{"compound": "Bi2Ba2Te5", "space_group": "No. 164", "system": "on the lattice of Pb2Bi2Te5", "method": "rVV10", "remark": "without LO-TO splitting", "maximum zone-center phonon frequency (no LO-TO splitting) [cm^-1]": 125}
{"compound": "Pt8GeSi7", "space_group": "Cm", "method": "SevenNet-0 (machine-learned potential)", "remark": "without LO-TO splitting", "maximum zone-center phonon frequency (no LO-TO splitting) [cm^-1]": 360}
{"compound": "AlScN2", "space_group": "No. 123", "method": "DFT (r2SCAN)", "remark": "without LO-TO splitting", "maximum zone-center phonon frequency (no LO-TO splitting) [cm^-1]": 651}
{"compound": "LaB2", "space_group": "No. 191", "system": "+3% biaxial strain in the (11-20) plane", "method": "DFT (PBEsol)", "remark": "without LO-TO splitting", "maximum zone-center phonon frequency (no LO-TO splitting) [cm^-1]": 698}
{"compound": "2H-ScCuO2", "space_group": "P63/mmc", "system": "+1.2% biaxial strain in the (10-10) plane", "method": "DFT (r2SCAN)", "remark": "without LO-TO splitting", "maximum zone-center phonon frequency (no LO-TO splitting) [cm^-1]": 720}
{"compound": "VTiHfN3", "space_group": "No. 156", "method": "PET-OMAD-S (machine-learned potential)", "remark": "without LO-TO splitting", "maximum zone-center phonon frequency (no LO-TO splitting) [cm^-1]": 602}
{"compound": "HfSTe", "system": "ultrathin sheet, +0.5% biaxial strain in its plane", "method": "DFT (PBEsol)", "remark": "without LO-TO splitting", "maximum zone-center phonon frequency (no LO-TO splitting) [cm^-1]": 292}
{"compound": "CuPt-ordered GaAlAs2", "space_group": "R3m", "system": "+0.75% uniaxial strain along [0001]", "method": "GFN1-xTB (tight binding)", "remark": "without LO-TO splitting", "maximum zone-center phonon frequency (no LO-TO splitting) [cm^-1]": 320}
{"compound": "cubic SrHfO3", "space_group": "Pm-3m", "method": "MACE-MPA-0+D3(BJ) (machine-learned potential)", "remark": "without LO-TO splitting", "maximum zone-center phonon frequency (no LO-TO splitting) [cm^-1]": 592}
{"compound": "PdRuSi4", "space_group": "No. 123", "method": "PET-OMat-S (machine-learned potential)", "remark": "without LO-TO splitting", "maximum zone-center phonon frequency (no LO-TO splitting) [cm^-1]": 340}
{"compound": "Al6CuAg", "space_group": "No. 123", "method": "PET-OMAD-S (machine-learned potential)", "remark": "without LO-TO splitting", "maximum zone-center phonon frequency (no LO-TO splitting) [cm^-1]": 319}
{"compound": "AlInSc2N4", "space_group": "No. 166", "system": "+2% uniaxial strain along [0001]", "method": "DFT (PBEsol)", "remark": "without LO-TO splitting", "maximum zone-center phonon frequency (no LO-TO splitting) [cm^-1]": 664}